A (001)-oriented surface of tetragonal pentavanadium trisilicide was studied in r2SCAN, where its γ_surf equals 2.45 J/m2.